C on O's site next to Mg on Al's site in α-Al2O3 in R-3c (charge 0, spin 1/2, about C1 symmetry, nucleus: O with 4 Al at 1.83 to 1.98 Å, 2.5 Å from the atom with the most spin) was studied in PBEsol on HSE06 geometries, where its ¹⁷O isotropic hyperfine coupling constant equals -19.4 MHz, its uniaxial hyperfine constant b of the oxygen-17 nucleus (A∥ = a + 2b) equals -10.9 MHz, its ¹⁷O quadrupolar coupling constant CQ equals 2.30 MHz and its spin-up minus spin-down electron count in the atom's Voronoi cell equals 0.066 electrons.
The Ti(Zr)-Ge(Zr) associate in baddeleyite (zirconium oxide) (charge +1, spin 1/2, about C1 symmetry, nucleus: O with 3 Zr at 2.12 to 2.22 Å and 1 Ti at 2.37 Å, 2.51 Å from the atom with the most spin) was studied in hybrid DFT (HSE06) (remark: a lower, rearranged state exists), where its ¹⁷O isotropic hyperfine coupling constant equals -5.37 MHz, its uniaxial hyperfine constant b of the oxygen-17 nucleus (A∥ = a + 2b) equals -3.46 MHz, its ¹⁷O quadrupolar coupling constant CQ equals -0.96 MHz, its asymmetry parameter η equals 0.50, its spin-up minus spin-down electron count in the atom's Voronoi cell equals 0.017 electrons and its s-orbital spin population in the atom's PAW sphere equals 0.001 electrons.
The Zr(Hf)-Ta(Hf) associate in monoclinic hafnium dioxide (charge 0, spin 1/2, about C1 symmetry, nucleus: O with 1 Ta at 2.15 Å, 1 Zr at 2.18 Å and 2 Hf at 2.21 to 2.27 Å, 2.15 Å from the atom with the most spin) was studied in r2SCAN on HSE06 geometries (remark: in a test radical the isotropic part was over 25% off the all-electron value), where its ¹⁷O isotropic hyperfine coupling constant equals -2.62 MHz and its uniaxial hyperfine constant b of the oxygen-17 nucleus (A∥ = a + 2b) equals -4.49 MHz.